MACE-MPA-0 (machine-learned potential) run on Hg2STe in R3m, (11-20) surface, 4.4 Å film finished: E_surf = 0.1 J m⁻²
PBEsol run on Si₃C₅ in P-43m finished: lattice parameter a = 4.178 Å
PBEsol run on Mg2WB6 in P6/mmm, Pb substituting for Mg, 1 in 8 finished: lattice parameter a = 3.029 Å, cell length c = 10.75 Å, average of the 12 shortest interatomic distances from the doping site = 2.654 Å, per-atom volume change ΔV/V0 = 3.696 %
PBE run on W2AlN in P63/mmc, O substituting for N, 1 in 8 finished: N(E) within ~0.4 eV of EF = 0.581 states/eV per atom